With ωB97M-V//ωB97X-D3(BJ), we obtain for the gas-phase dissociative ionization e⁻ + Ge(allyl)Me3 → Ge(allyl)Me2⁺ + CH3 + 2 e⁻ (remark: not checked against measurements) a minimum energy thermochemically required for the reaction at 0 K of 9.43 eV.